{"compound": "monoclinic HfO₂", "system": "complex formed by a Lu atom occupying a Hf lattice site and a W atom occupying a Hf lattice site, charge 0, spin 1/2, about C1 symmetry, nucleus: W with 7 O at 1.92 to 2.22 Å, part of the defect and with the most spin", "method": "HSE06 hybrid DFT", "remark": "transition-metal guests' couplings missed their lab check; much of the isotropic part may be the PAW potential's error; the PAW potential made test molecules' isotropic parts too large; the orbital term is left out, and may be large; the isotropic part lacks core polarization; in a test radical the isotropic part was over 25% off the all-electron value", "principal ¹⁸³W hyperfine value (smallest in size) [MHz]": -101, "principal ¹⁸³W hyperfine value (middle in size) [MHz]": -198, "principal ¹⁸³W hyperfine value (largest in size) [MHz]": -226}